Computed values

Calculations on Rb2CaBrClI2 in Immm, no. 71 with SevenNet-0 (machine-learned potential) (remark: doubtful: the cell and its end members may not have kept one structure) yield an excess enthalpy over a mechanical mixture of I4/mmm Rb2CaCl2I2 and I4/mmm Rb2CaBr2I2 of 0.592 meV per atom.